Formula  Space group  System  Method  Remark  Result
Cu2ZnGeTe4  Ama2  +1.5% uniaxial strain along [010]  DFT (r2SCAN)  -  strain energy 1.280 meV per atom; longitudinal stress in uniaxial tension (+) or compression (−) 1.028 GPa
orthorhombic ordered Sn0.75Ge0.25O2  Pmmm, orthorhombic  (010) plane strained biaxially by +0.5%  PET-OMat-S+D3(BJ) (machine-learned potential)  -  strain energy 0.862 meV per atom; half-trace of the in-plane stress tensor (compression negative) 2.319 GPa
L10 NiFe  P4/mmm, tetragonal  under uniaxial strain of +2.25% in the [110] direction  MEAM (force field)  -  strain energy 1.487 meV per atom; longitudinal stress in uniaxial tension (+) or compression (−) 1.861 GPa
monoclinic Ca1 Cl4 Sn1  C2/m, monoclinic  (100) plane strained biaxially by +1.2%  rev-vdW-DF2  -  strain energy 0.956 meV per atom; half-trace of the in-plane stress tensor (compression negative) 0.553 GPa
orthorhombic Li2 O7 Si3  Pbcm, orthorhombic  under uniaxial strain of +0.8% in the [100] direction  DFT (r2SCAN)  -  strain energy 0.209 meV per atom; longitudinal stress in uniaxial tension (+) or compression (−) 0.705 GPa
Hf3Nb3Pt2  Pmm2  -1.5% uniaxial strain along [010]  PET-OMAD-S (machine-learned potential)  -  strain energy 3.080 meV per atom; longitudinal stress in uniaxial tension (+) or compression (−) -3.719 GPa
tetragonal Ge3 Hf1 La2 Rh4  P-4m2, tetragonal  (100) plane strained biaxially by -2%  MACE-MPA-0 (machine-learned potential)  -  strain energy 8.164 meV per atom; half-trace of the in-plane stress tensor (compression negative) -3.455 GPa
KNaTa2O6  Amm2  +1.5% biaxial strain in the (100) plane  SevenNet-0 (machine-learned potential)  -  strain energy 4.421 meV per atom; half-trace of the in-plane stress tensor (compression negative) 3.509 GPa
tetragonal Ca2 Ni2 O5  P4/mmm, tetragonal  +3.6% biaxial strain parallel to (110), zero out-of-plane strain  HSEsol  -  strain energy 30.80 meV per atom; half-trace of the in-plane stress tensor (compression negative) 12.00 GPa
cubic H6 Mg2 Ru1  Fm-3m, cubic  under uniaxial strain of +1% in the [111] direction  DFT (PBEsol)  -  strain energy 0.188 meV per atom; longitudinal stress in uniaxial tension (+) or compression (−) 1.347 GPa
tetragonal Cr1 Cu2 N1 Zn1  P4/mmm, tetragonal  -4.5% biaxial strain parallel to (001), zero out-of-plane strain  DFT (LDA)  -  strain energy 67.07 meV per atom; half-trace of the in-plane stress tensor (compression negative) -25.00 GPa
monoclinic As4 Ga5 In1 P2  Pm, monoclinic  (001) plane strained biaxially by +2.4%  DFT (r2SCAN)  -  strain energy 13.08 meV per atom; half-trace of the in-plane stress tensor (compression negative) 3.672 GPa
monoclinic Cu4 Pb1 S4 Se2 Si1  Cm, monoclinic  (001) plane strained biaxially by -2.4%  SevenNet-0 (machine-learned potential)  -  strain energy 5.756 meV per atom; half-trace of the in-plane stress tensor (compression negative) -1.878 GPa
NiAs-type AlP  P63/mmc  -0.75% biaxial strain in the (11-20) plane  GFN1-xTB (tight binding)  -  strain energy 0.790 meV per atom; half-trace of the in-plane stress tensor (compression negative) -0.993 GPa
orthorhombic Bi2 O6 W1  Aea2, orthorhombic  -4.5% biaxial strain parallel to (001), zero out-of-plane strain  DFT (PBEsol)  -  strain energy 40.27 meV per atom; half-trace of the in-plane stress tensor (compression negative) -11.63 GPa
Fe5BGe2  I4/mcm  +3% biaxial strain in the (100) plane  DFT (PBEsol)  doubtful  strain energy 16.53 meV per atom